Simulation summary

crystal; system; functional; remark; result
loss of one H atom from adsorbed CHCCHC to the Al/Ru-terminated RuAl(110) surface, leaving CCHCC* and H*; -; optB88-vdW//rev-vdW-DF2; the same calculation in rev-vdW-DF2 missed its lab check; E_a from the adsorbed reactant 0.80 eV
hydroxylated hexagonal La₂O₃(0001) surface at a coverage of 10.0 OH nm⁻²; O atom (bonded to Mo, and to La of the surface) of intact adsorbed MoO2Cl2, coverage = 0.83/nm2; r2SCAN ΔSCF on r2SCAN+rVV10 geometries; "its lab check passed, but had no case like this; one of several forms of this termination; the surface is metastable, as it has a lower form; partly dissociated, with a bond stretched by over 18%; a bond of the surface opens; a little less sure, as it converged slowly"; O 1s BE (vs. E_vac of the adsorbate-free surface, one-point calibration to experiment) 534.17 eV